Simulation summary

LiBaP (11-20) surface [P63/mmc, No. 194], 6.7 Å thin film by WC → ionization energy 3.04 eV
Y8SiAs4S3 [R-3m, No. 166], point defect Ge_As (site 1 of 2), 1 of 8 replaced by PBEsol → ΔE_sub 1.27 eV